Q: What does PBEsol give for Au substituting for Cd (site 1 of 3) in Cd3HgSe4 (P3m1) (1 in 12)?
A: The substitutional energy is 1.92 eV.

Task: estimate the GFN1-xTB (tight binding) result for a neutral nitrogen interstitial in simple cubic germanium (32-atom cell).
Answer: near-Fermi-level density of states (DOS, window half-width ≈ 0.4 eV) 0.497 states/eV per atom